Q: What does rev-vdW-DF2//r2SCAN+rVV10 give for the reaction O-[C6H15Si]* + HfCp(NMe2)3 → O-Hf(C5H5)(NMe2)2* + [C6H15Si]NMe2 (HfCp(NMe2)3 = (cyclopentadienyl)tris(dimethylamido)hafnium) at a full inhibitor layer of butyl(dimethylamino)dimethylsilane (bound by SiMe2(nBu)(NMe2) + H* → SiC6H15* + C2H7N; 2.1 per nm²), less one molecule per cell, on a-SiO2 with a surface OH coverage of 4.1 per nm² (slab cell with a surface area of 1.45 nm²) (remark: not checked against measurements; from a constrained structure, not a true saddle; one patch of a glass that a learned potential made; the slab has a lower form)?
A: The E_TS relative to the separated reactants is 0.98 eV and the activation barrier relative to the adsorbed state is 1.93 eV.